- Ga vacancy near the In0.5Ga0.5As(110)/Al2O3 interface, 1.0 Å into the In0.5Ga0.5As from interface 1, the upper (110) face of In0.5Ga0.5As against Al2O3, at a site bonded to 3 As + 1 O, Fermi level at the VBM of In0.5Ga0.5As, against α-Ga: HISS (remark: one site in one model; the defect moves or rebonds away from this site; not converged with the cell's size; a hybrid's energy for a metal is a doubtful reference; not checked against measurements) ΔEf, charge state +3 2.11 eV
- amorphous In-Ga-Zn oxide (In:Ga:Zn = 1:3:6), In atom (bonded to 4 O; 3.60 Å from the defect) at an O vacancy with one H 3.6 Å away (charge -1; as H on metal; the missing O was bonded to 4 Zn; the metals nearest to the vacant site are Zn at 1.6 Å, In at 1.6 Å, Zn at 1.9 Å, Zn at 3.3 Å and Zn at 3.5 Å): r2SCAN meta-GGA (remark: not checked against measurements; a learned potential made the glass; metals trap two of the electrons, and in HSE06 such forms are almost never as stable as charge +1; without the cell's charged background, about 0.2 eV higher per unit of positive charge; with the core hole its sign may differ) initial-state ΔBE(In 1s) vs. the In mean in the defect-free film 0.48 eV, ΔEB(In 1s, initial state) with respect to the same site in the defect-free cell 0.16 eV
- Si(100)-(2×1), with one Br on each dimer atom, etch step (*Si)2SiBr2 + Br2(g) → (*Si)SiBr3 + *SiBr (Br2 breaking the Si-Si back bond; once the site has reacted with 1 Br2), 1.18 nm² cell: RPBE//r²SCAN+rVV10 (remark: not checked against measurements; includes the strain of a crowded layer; one ligand starts as a bridge to another atom) adsorption energy E_ads prior to reaction, with negative values for exothermic adsorption 0.12 eV
- 4H-SiC, S incorporated on the C sublattice neighboring B incorporated on the C sublattice, 4H polytype, charge 0, spin 1/2, on the hexagonal site of C and the quasi-cubic site of C, about C1 symmetry, nucleus: Si with 4 C at 1.88 to 1.90 Å, 2.73 Å from the atom with the most spin: PBEsol on HSE06 geometries (remark: probably depends on the cell's size; the isotropic part lacks core polarization) isotropic ²⁹Si hyperfine parameter A_iso 1.76 MHz, A_dip(²⁹Si) (A∥ = A_iso + 2A_dip) -2.13 MHz